Calculated properties

We ran PBE+D3(BJ) on a V(As)^× center in K2GeAs2 (space group Ibam) (30-atom supercell) and found that its net magnetic moment of the simulation cell (spin only) is 1 μB and its maximum local spin moment is 0.290 μB.
We ran MS2 on a V(Si)^× center (site 2 of 2) in ordered Ge0.5Si2.5N4 (space group I-4) (28-atom supercell) and found that its net magnetic moment of the simulation cell (spin only) is 4 μB and its maximum local spin moment is 0.488 μB.
When a Se(In)^× center in ordered In0.25Ga0.75Se0.75S0.25 (space group P3m1) (32-atom supercell) is calculated with PBE+D3(BJ), the net magnetic moment of the simulation cell (spin only) is 0.995 μB and the maximum local spin moment is 0.282 μB.
When a Ti(Ta) center in LiNbO3-type LiTaO3 (substituted fraction x = 1/8) is calculated with LDA (remark: doubtful), the net magnetic moment of the simulation cell (spin only) is 0.001 μB and the maximum local spin moment is 0.000 μB.
When Fe substituting for Pd (site 2 of 2) in Rb2Pd3Se4 (space group Fddd) (1 in 12) is calculated with PBEsol, the net magnetic moment of the simulation cell (spin only) is 2 μB and the maximum local spin moment is 2.023 μB.
When a Zn(Al) center (site 3 of 5) in GaAl5P3As3 (space group P3m1) (substituted fraction x = 1/20) is calculated with r2SCAN (remark: doubtful: the moment doesn't fit the electron count, so bands are partly filled on this k-mesh), the net magnetic moment of the simulation cell (spin only) is 0.556 μB and the maximum local spin moment is 0.064 μB.
We ran LDA on a V(As)^× center in ordered Ga0.5Al0.5P0.5As0.5 (space group R3m) (28-atom supercell) and found that its net magnetic moment of the simulation cell (spin only) is 0.943 μB and its maximum local spin moment is 0.387 μB.
We ran PBE on a V(Ge)^× center in B20 CoGe (32-atom supercell) (remark: doubtful: the moment doesn't fit the electron count, so bands are partly filled on this k-mesh) and found that its net magnetic moment of the simulation cell (spin only) is 4.752 μB and its maximum local spin moment is 0.583 μB.
When a P(S) center (site 2 of 2) in ordered In0.75Ga0.25Se0.5S0.5 (space group P3m1) (substituted fraction x = 1/8) is calculated with PBE+D3(BJ) (remark: doubtful: the moment doesn't fit the electron count, so bands are partly filled on this k-mesh), the net magnetic moment of the simulation cell (spin only) is 0.555 μB and the maximum local spin moment is 0.070 μB.
We ran mBJ on a N(O) center (next to 1 W) in WO3 (space group P-42_1m) (4.17% N-doped) and found that its net magnetic moment of the simulation cell (spin only) is 1 μB and its maximum local spin moment is 0.632 μB.
We ran LDA on a Sb(Te) center (site 1 of 2) in ordered AlTe0.5Se0.5 (space group P3m1) (substituted fraction x = 1/8) (remark: doubtful) and found that its net magnetic moment of the simulation cell (spin only) is 0.002 μB and its maximum local spin moment is 0.000 μB.
When a S(F) center (next to 3 Sn and 1 Sr) in SrSnF4 (space group R-3m) (substituted fraction x = 1/16) is calculated with PBEsol+D3(BJ), the net magnetic moment of the simulation cell (spin only) is 1 μB and the maximum local spin moment is 0.337 μB.
We ran PBEsol on Ge substituting for N (next to 1 Ga and 3 In) in InGaAlN3 (space group P3m1) (1 in 18) (remark: doubtful: the moment doesn't fit the electron count, so bands are partly filled on this k-mesh) and found that its net magnetic moment of the simulation cell (spin only) is 0.625 μB and its maximum local spin moment is 0.120 μB.
We ran vdW-DF2 on Mn substituting for Sc (site 1 of 2) in Sc2PbSnO6 (space group R3) (1 in 6) and found that its net magnetic moment of the simulation cell (spin only) is 4 μB and its maximum local spin moment is 3.506 μB.
When a neutral Zr vacancy (site 1 of 2) in Zr2GeSiO8 (space group I-4) (24-atom cell) is calculated with PBE (remark: doubtful), the net magnetic moment of the simulation cell (spin only) is 4 μB and the maximum local spin moment is 0.471 μB.
When N substituting for O (site 3 of 5) in Sc4Y2O9 (space group R3) (11.1% N) is calculated with PBEsol, the net magnetic moment of the simulation cell (spin only) is 1 μB and the maximum local spin moment is 0.581 μB.
When a Ga(P)^× center (site 2 of 6) in Ga5AlP6 (space group P3m1) (36-atom supercell) is calculated with PBE (remark: doubtful), the net magnetic moment of the simulation cell (spin only) is 0.118 μB and the maximum local spin moment is 0.009 μB.
We ran r2SCAN on a Sb(C) center (site 2 of 2) in GeC3O8 (space group C2) (substituted fraction x = 1/6) and found that its net magnetic moment of the simulation cell (spin only) is 1 μB and its maximum local spin moment is 0.237 μB.
We ran PBEsol+D3(BJ) on a V(Ge)^× center in rutile GeO2 (space group P4_2/mnm) (48-atom supercell) (remark: doubtful: the moment doesn't fit the electron count, so bands are partly filled on this k-mesh) and found that its net magnetic moment of the simulation cell (spin only) is 3.691 μB and its maximum local spin moment is 0.486 μB.
We ran r2SCAN on a Si(P) center in TiPI (space group P3m1) (substituted fraction x = 1/9) (remark: doubtful) and found that its net magnetic moment of the simulation cell (spin only) is 0.500 μB and its maximum local spin moment is 0.061 μB.
We ran PBE on an As(S) center in rock-salt MgS (12.5% As-doped) (remark: doubtful) and found that its net magnetic moment of the simulation cell (spin only) is 0.408 μB and its maximum local spin moment is 0.139 μB.
We ran LDA on a Sb(S) center in HfSSe (space group P-3m1) (substituted fraction x = 1/8) (remark: doubtful) and found that its net magnetic moment of the simulation cell (spin only) is 0.328 μB and its maximum local spin moment is 0.063 μB.
When a V(Na)^× center in antifluorite Na2S (space group Fm-3m) (48-atom supercell) is calculated with PBEsol, the net magnetic moment of the simulation cell (spin only) is 0.976 μB and the maximum local spin moment is 0.064 μB.
When vanadium substituting for Sn in ordered Sn0.5Ge0.5O2 (space group P-42_1m) (12.5% V-doped) is calculated with PBE+U, the net magnetic moment of the simulation cell (spin only) is 1.001 μB and the maximum local spin moment is 1.026 μB.